r2SCAN meta-GGA run on H interstitial in low-density amorphous InGaZnO4 (4.75 g/cm³), q = -1, hydroxyl, d(O–Ga) = 1.96 Å, d(O–In) = 2.23 Å, d(O–Zn) = 2.25 Å, d(H···O) = 2.69 Å to the next O (remark: a learned potential made the glass; this method's wavenumbers just missed their lab check) finished: harmonic O–H stretch wavenumber = 3689 cm^-1, d(O–H) = 0.969 Å, q_Bader(H) = 0.57 e
scalar-relativistic PBE0 run on an isolated pair of neutral Ti and Os atoms, lowest electronic state found, relative to the separate atoms (remark: not checked against measurements) finished: interatomic potential at 0.7 Å = 663.6 eV, interatomic potential at 0.8 Å = 375.7 eV, interatomic potential at 0.9 Å = 216.5 eV
optB88-vdW//rev-vdW-DF2 run on Ta(CH3NCH2)(N(CH3)2) adsorbed on N-terminated ε-TaN(10-11) (remark: the same calculation in rev-vdW-DF2 missed its lab check) finished: ΔE_form (ref. Ta(s), CH4(g), NH3(g), H2(g)) = 0.90 eV
r²SCAN+rVV10 run on a shorted capacitor of polar (Pca21) Hf0.5Zr0.5O2 (001) between W(110) electrodes, 8 cation planes thick, ordered alloy, bcc W strained to fit the film, abrupt single-domain model, polarization counted from cubic fluorite, with 1/2 O added and 1/2 H added for each outermost cation at its top interface, polarized away from the top interface (remark: not checked against measurements) finished: change in electron barrier height at the top interface relative to the stoichiometric interface = 0.05 eV